Fe3CoPtNi intermetallic (P4mm, No. 99), Al on the Fe site (next to 4 Co, 4 Fe and 4 Pt), with 8.33% aluminum by DFT (PBEsol) → lattice constant a 2.656 angstrom, lattice constant c 10.05 angstrom, average distance from the dopant site to its 12 nearest neighbors 2.589 angstrom, lattice volume change on a per-atom basis 0.381 %
ordered Hf0.25Zr0.75O2 (Pmm2, No. 25), Nb on the Zr site (site 2 of 2), 1 out of 6 by DFT (PBEsol) → lattice constant a 3.572 angstrom, unit-cell edge length b 7.139 angstrom, lattice constant c 5.146 angstrom, average distance from the dopant site to its 4 nearest neighbors 2.000 angstrom, lattice volume change on a per-atom basis -0.497 %
ZrCuSiAs (P4/nmm, No. 129), Ge on the Si site, +2% biaxial strain in the (001) plane (indexed on the ordered cell), 12.5% Ge doping by DFT (PBEsol) → lattice constant a 3.712 angstrom, lattice constant c 9.338 angstrom, average distance from the dopant site to its 8 nearest neighbors 2.743 angstrom, lattice volume change on a per-atom basis 0.042 %
Na2PS3 (C2/m, No. 12), Ba on the Na site (site 2 of 2), 1 out of 12 by r2SCAN meta-GGA → lattice constant a 6.767 angstrom, lattice constant c 7.750 angstrom, average distance from the dopant site to its 6 nearest neighbors 3.080 angstrom, lattice volume change on a per-atom basis 4.915 %
NiCuAl2 (P4/mmm), Pt substituting for Ni, 25% Pt by DFT (PBEsol) → lattice constant a 2.927 angstrom, lattice constant c 5.896 angstrom, average distance from the dopant site to its 8 nearest neighbors 2.573 angstrom, lattice volume change on a per-atom basis 2.888 %
chalcopyrite-type ZnSnSb2, Al on the Sn site, with 25% aluminum by DFT (PBEsol) → lattice constant a 6.206 angstrom, lattice constant c 12.55 angstrom, average distance from the dopant site to its 4 nearest neighbors 2.675 angstrom, lattice volume change on a per-atom basis -2.838 %
Ge2Si (Pm, No. 6), B on the Si site (site 2 of 4), 1 out of 8 by r2SCAN meta-GGA → lattice constant a 5.516 angstrom, unit-cell edge length b 3.899 angstrom, lattice constant c 11.73 angstrom, average distance from the dopant site to its 4 nearest neighbors 2.115 angstrom, lattice volume change on a per-atom basis -3.385 %
chalcopyrite MgSiAs2 (I-42d), Ga substituting for Si, 1 in 8 by r2SCAN meta-GGA → lattice constant a 5.924 angstrom, lattice constant c 10.73 angstrom, average distance from the dopant site to its 4 nearest neighbors 2.442 angstrom, lattice volume change on a per-atom basis 0.748 %
HgBrI (P-4m2) by PBE+D3(BJ) → lattice constant a 4.333 angstrom, lattice constant c 11.68 angstrom
BaSn2 intermetallic (P-3m1, No. 164), Cs on the Ba site, with 11.1% cesium by DFT (PBEsol) → lattice constant a 4.688 angstrom, lattice constant c 5.483 angstrom, average distance from the dopant site to its 6 nearest neighbors 3.534 angstrom
cadmium chloride (CdCl2), isolated sheet by DFT (PBEsol) → lattice constant a 3.825 angstrom, z_max − z_min of the atomic positions 2.862 angstrom
ordered Sn0.25Si0.75 (R3m, No. 160) by r2SCAN meta-GGA → lattice constant a 4.043 angstrom, lattice constant c 19.91 angstrom